Simulation summary

Crystal; Space group; System; experimental value; Method; Remark; Result
Gd4Co3Ga16; P4/mmm, No. 123; -; -; PBE+U; -; "lattice constant a 6.067 Å; lattice constant c 11.20 Å"
Hf5ZrN6; P2/m, No. 10; (001) biaxial strain, ε = +2%; -; r2SCAN; -; volume 11.9 Å³ per atom
SnSi4C5; R3m, No. 160; -; -; PET-OMAD-S+D3(BJ) (machine-learned potential); -; "elastic constant C44 117.3 GPa; Poisson's ratio (Hill average) 0.207; Vickers hardness (empirical estimate) 21.89 GPa; longitudinal speed of sound in a polycrystal 9.533 km/s; transverse speed of sound in a polycrystal 5.795 km/s; elastic Debye temperature 852.0 K"
MgCdZn2Te4; Pm; -2.25% biaxial strain in the (001) plane; -; HSE06; -; theoretical smallest direct gap 1.976 eV
BaAu2PAs; I4mm, No. 107; -; -; PBE; -; theoretical band gap 0.00 eV
B2SbAs; P-4m2, No. 115; -; -; SevenNet-0 (machine-learned potential); -; "elastic constant C44 65.48 GPa; Poisson's ratio (Hill average) 0.317; Vickers hardness (empirical estimate) 7.682 GPa; longitudinal speed of sound in a polycrystal 5.814 km/s; transverse speed of sound in a polycrystal 3.009 km/s; elastic Debye temperature 396.9 K"
L12-ordered Au3Cu; -; (001) biaxial strain, ε = +0.5%; -; PET-OMat-S (machine-learned potential); without LO-TO splitting; top optical phonon 152 cm⁻¹
hafnium titanate; Pc, No. 7; -; HfTiO4 (orthorhombic, Pbcn): optical gap 3.42 eV (nanostructure, nanocrystalline sputtered film, allowed indirect transition, optical transmission); r2SCAN; -; theoretical band gap 3.29 eV
Ni3Cu3Al2; Pmm2, No. 25; -; -; PET-OMat-S (machine-learned potential); -; volume 11.8 Å³ per atom
PtPd2NiGe4; Pm, No. 6; (001) biaxial strain, ε = +0.5%; -; PBE; -; "longest distance from Pd to its first shell of neighbours 2.990 Å; strain normal to the (001) plane -0.567 %"
InBAsSb; R3m; -; -; PW91; -; theoretical band gap 0.00 eV
Fe3Li3Se4; Cm, No. 8; (001) biaxial strain, ε = -3%; -; PBEsol; -; "density of states within about 0.2 eV of the Fermi level 0.790 states/eV per atom; spin polarisation near the Fermi level -8.71 %; largest spin moment on one atom 2.672 μB; energy relative to the unstrained cell 8.052 meV/atom; mean in-plane stress, positive in tension -2.486 GPa"
SrSnSi2; P4/mmm; at 0.5 GPa; -; PBE+SOC; doubtful; mean Fermi velocity 6.045 10⁵ m/s
CsCu2Cl3; Cmcm, No. 63; (001) biaxial strain, ε = +3%; -; r2SCAN; -; "energy relative to the unstrained cell 1.714 meV/atom; mean in-plane stress, positive in tension 0.427 GPa"
TeMoO6; Cmcm; -; -; PET-MAD-S 1.6 (machine-learned potential); -; "shear modulus (Hill average) 128.2 GPa; Young's modulus (Hill average) 319.0 GPa"
layered perovskite Rb2MgF4; -; -; -; PBE; -; theoretical band gap 6.56 eV